Calculated properties

thermal atomic layer deposition of Mo on the (111) face of molybdenum from dicarbonyl(η5-cyclopentadienyl)nitrosylmolybdenum and then O$_{2}$, doses: 10 Pa for 2 s then 100 Pa for 10 s, with 5 s purges
functional: a mean-field microkinetic model on RPBE//rev-vdW-DF2 (worse than guessing on published processes)
remark: this model missed its lab check; the growth of metal is probably false, as such processes give oxides; the precursor already loosens a ligand as it lands; the model has no sink for the precursor's carbon, so any that stays limits growth; saturation is unsure, as dense layers rebuild the surface; no growth of Mo, with solid Mo4O11 favoured; that may be false, as this functional puts deposition too far uphill
net Mo growth per cycle (100 °C): 0.00 atoms/nm²
net Mo growth per cycle (200 °C): 0.00 atoms/nm²
net Mo growth per cycle (300 °C): 0.00 atoms/nm²

thermal ALD recipe for Mo$_{3}$Si on silicon-terminated Mo$_{3}$Si(110) with Mo(N(CH$_{3}$)$_{2}$)4 dosed before SiH$_{3}$N(CH$_{3}$)$_{2}$, doses: 10 Pa for 2 s then 100 Pa for 10 s, with 5 s purges
functional: a mean-field microkinetic model on optB88-vdW//rev-vdW-DF2 (worse than guessing on published processes)
remark: this model missed its lab check; growth from the precursor alone may be false; the model has no sink for the precursor's carbon, so any that stays limits growth; saturation is unsure, as dense layers rebuild the surface; no growth of Mo3Si, with solid C favoured; that may be false, as this functional puts deposition too far uphill; the precursor alone deposits more if its residues can form a compound; not yet steady
net Mo growth per cycle (400 °C): 0.085 atoms/nm²
net Si growth per cycle (400 °C): 0.17 atoms/nm²

thermal ALD of MoSi2 on Mo/Si-terminated tetragonal MoSi2(110) from Mo(N(CH3)2)4, then SiH3Cl, doses: 10 Pa for 2 s then 100 Pa for 10 s, with 5 s purges
functional: a mean-field microkinetic model on r2SCAN+rVV10//rev-vdW-DF2 (worse than guessing on published processes)
remark: this model missed its lab check; growth from the precursor alone may be false; the model has no sink for the precursor's carbon, so any that stays limits growth; some by-products' volatility is assumed; saturation is unsure, as dense layers rebuild the surface; no growth of MoSi2, with solid SiC favoured; that may be false, as this functional puts deposition too far uphill
net Mo growth per cycle (100 °C): 0.00 atoms/nm²
net Si growth per cycle (100 °C): 0.00 atoms/nm²
net Mo growth per cycle (200 °C): 0.012 atoms/nm²
net Si growth per cycle (200 °C): 0.024 atoms/nm²

thermal ALD recipe for Mo$_{5}$Si$_{3}$ on silicon-terminated Mo$_{5}$Si$_{3}$(110) with Mo(N(CH$_{3}$)$_{2}$)4 dosed before SiH$_{2}$Cl$_{2}$, doses: 10 Pa for 2 s then 100 Pa for 10 s, with 5 s purges
functional: a mean-field microkinetic model on optB88-vdW//rev-vdW-DF2 (worse than guessing on published processes)
remark: this model missed its lab check; growth from the precursor alone may be false; the model has no sink for the precursor's carbon, so any that stays limits growth; some by-products' volatility is assumed; no growth of Mo5Si3, with solid C favoured; that may be false, as this functional puts deposition too far uphill; not yet steady
net Mo growth per cycle (200 °C): 0.067 atoms/nm²
net Si growth per cycle (200 °C): 0.13 atoms/nm²